## Ta6VSiC4 (space group P-6m2)
LDA results
net magnetization: 0.1 μB/atom